{"compound": "Zn5S4Te", "space_group": "I-4m2", "method": "SevenNet-l3i5 (machine-learned potential)", "elastic stiffness c44 [GPa]": 31.92}
{"compound": "CoPtNi", "space_group": "P3m1", "method": "EAM (force field)", "elastic stiffness c44 [GPa]": 53.83, "ν_VRH": 0.360, "isotropic aggregate VP [km s⁻¹]": 4.317, "polycrystalline transverse sound velocity [km s⁻¹]": 2.019, "Debye temperature from elastic wave velocities [K]": 293.9}
{"compound": "HfWC", "space_group": "P3m1", "method": "SevenNet-l3i5 (machine-learned potential)", "elastic stiffness c44 [GPa]": 88.87}
{"compound": "Li7Ag2N3", "space_group": "R-3m", "method": "PET-MAD-S 1.6 (machine-learned potential)", "elastic stiffness c44 [GPa]": 23.42}